DFT results

AlH2(N(CH3)3) adsorbed on Al-terminated θ-CuAl2(001)
functional: rev-vdW-DF2
minimum adsorbate–surface Al–Cu distance: 2.58 angstrom
shortest aluminum-aluminum bond from adsorbate to surface: 2.69 angstrom
minimum adsorbate–surface H–Al distance: 1.76 angstrom
internal Al-N bond length of the adsorbate: 2.12 angstrom
internal C-N bond length of the adsorbate: 1.48 angstrom
length of the longest Al-H bond within the adsorbed species: 1.80 angstrom